Calculated properties

At the r2SCAN level, La3ZrIn12 (P4/mmm) shows a width of the hyperbolic region of 0.00 eV and an average imaginary part of the interband relative permittivity (800–2500 nm) of 40.

According to r²SCAN shifted to the HSE06 gap with spin–orbit coupling, Li4Y3BiS8 (R-3m) has an E_onset (direct absorption, α = 1/μm) of 3.10 eV, a computed onset energy in excess of the band gap Eg of 0.51 eV, an E_onset (direct absorption, α = 10/μm) of 3.25 eV, a direct contribution to the absorption coefficient at 589 nm of 0.00 per μm and a theoretical maximum power conversion efficiency of a 0.5 μm thick solar cell from direct absorption of 2.9 %.